DFT results

When platinum substituting for nickel (Pt_Ni) in Ti₂Ni₂Zn₃ (No. 166) (1/8 substitution) is calculated with r²SCAN, the lattice constant a is 4.252 angstrom, the c-axis lattice parameter is 18.83 angstrom, the average distance from the dopant site to its 11 nearest neighbors is 2.683 angstrom and the lattice volume change on a per-atom basis is 2.087 %.